According to r2SCAN, In₉MgLa₂ (space group #164) (+3% equibiaxial strain in (0001)) (remark: doubtful) has an energy relative to the unstrained cell of 15.01 meV/atom.